Calculated properties

Formula	Symmetry	Case	Functional	Result
tungsten sulfide (WS2)	-	freestanding sheet	optB86b-vdW	E_vac − E_VBM 5.9 eV
rhombohedral InSe	-	freestanding sheet, 2 monolayers	optB88-vdW	conduction-band effective mass 0.15 m_0
potassium strontium arsenide (K5Sr2As3)	I4/mmm	-	HSE06@PBE	theoretical bandgap energy 0.9 eV
vanadium chromium oxide (VCr2O6)	P4_2/mnm	iron at the vanadium position, 1-in-4 replacement	DFT-PBEsol	lattice parameter a 4.434 Å; cell length c 8.562 Å; average distance from the impurity site to the 6 nearest atoms 1.897 Å; volumetric strain based on volume per atom -1.037 %